Simulation summary

compound & symmetry & case & functional & remark & overall reaction energy per atom removed [eV] \\
\hline
GaF3(01-12) at its fivefold site & - & reaction Ga* + 3 F* + SiH4(g) → Ga vacancy + GaHF2(g) + SiH3F(g) at a top Ga atom (originally bonded to 5 F), 2.01 nm² cell & HSE06-D3(BJ)//r2SCAN+rVV10 & r2SCAN+rVV10 missed its lab check on which materials etch & 3.42 \\
bulk solid phase of Y$_2$O$_3$ & Ia-3 & etch reaction 1/2 Y2O3(s) + 3 HCl(g) + DME(g) → YCl3(DME)(g) + 1.5 H2O(g) (DME = 1,2-dimethoxyethane) & RPBE//r2SCAN+rVV10 & only r2SCAN+rVV10 has a lab check's verdict & -1.11 \\
BaF$_2$(111) surface & - & reaction Ba* + 2 F* + 2 SiI4(g) → Ba vacancy + BaI2(g) + 2 SiFI3(g) at a top Ba atom (originally bonded to 7 F), cell area 1.48 nm² & r2SCAN+rVV10 & this method missed its lab check on which materials etch & 4.13 \\
fluorinated monoclinic HfO$_2$(-111) surface at a F coverage of 18.3 nm⁻² & - & reaction Hf* + 4 F* + CH3OH(g) → Hf vacancy + HfF3(OCH3)(g) + HF(g) at a top Hf atom (originally bonded to 6 F; already out on the surface, 6.3 Å from its lattice site), rebuilt surface structure, A$_{cell}$ = 1.31 nm² & ωB97M-V//r2SCAN+rVV10 & r2SCAN+rVV10 missed its lab check on which materials etch; the surface has many rebuilt forms, and lower ones may exist; the surface is metastable, as it has a lower form & 2.92 \\
bulk solid phase of MgF$_2$ & P42/mnm & etch reaction MgF2(s) + 2 CH3CN(g) → MgF2(CH3CN)2(g) & ωB97M-V//r2SCAN+rVV10 & only r2SCAN+rVV10 has a lab check's verdict & 2.46 \\
α-AlF3(01-12) at its sixfold site & - & reaction Al* + 3 F* + NMe3(g) → Al vacancy + AlF3(NMe3)(g) at a top Al atom (originally bonded to 6 F), 1.92 nm² cell & rev-vdW-DF2//r2SCAN+rVV10 & not checked against measurements & 2.91 \\
bulk solid phase of ScF$_3$ & Pm-3m & etch reaction ScF3(s) + 2 Hacnac(g) → ScF(acnac)2(g) + 2 HF(g) (acnac = 4-iminopent-2-en-2-olate) & r2SCAN+rVV10 & - & 3.11 \\
bulk solid phase of YF$_3$ & Pnma & etch reaction YF3(s) + HBr(g) → YF2Br(g) + HF(g) & HSE06-D3(BJ)//r2SCAN+rVV10 & only r2SCAN+rVV10 has a lab check's verdict & 4.37 \\
ZnF$_2$(110) surface & - & reaction Zn* + 2 F* + 2 N2H4(g) → Zn vacancy + ZnF2(N2H4)2(g) at a top Zn atom (originally bonded to 5 F), cell area 1.65 nm² & r2SCAN+rVV10 & not checked against measurements & 1.78 \\
ZrF$_4$ in amorphous form & - & reaction Zr* + 4 F* + CH3OH(g) → Zr vacancy + ZrF3(OCH3)(g) + HF(g) at a top Zr atom (originally bonded to 6 F), cell area 1.39 nm² & RPBE//r2SCAN+rVV10 & r2SCAN+rVV10 missed its lab check on which materials etch; one site of one small amorphous model & 1.75 \\
SnF$_4$(001) surface & - & reaction Sn* + 4 F* + 2 Si(CH3)3(OCH3)(g) → Sn vacancy + SnF2(OCH3)2(g) + 2 SiF(CH3)3(g) at a top Sn atom (originally bonded to 6 F), cell area 1.65 nm² & rev-vdW-DF2//r2SCAN+rVV10 & r2SCAN+rVV10 missed its lab check on which materials etch & 2.68 \\
δ-ZnCl2(100) & - & reaction Zn* + 2 Cl* + 2 pyridine(g) → Zn vacancy + ZnCl2(py)2(g) (py = pyridine) at a top Zn atom (originally bonded to 4 Cl), 1.82 nm² cell & HSE06-D3(BJ)//r2SCAN+rVV10 & not checked against measurements & 0.53 \\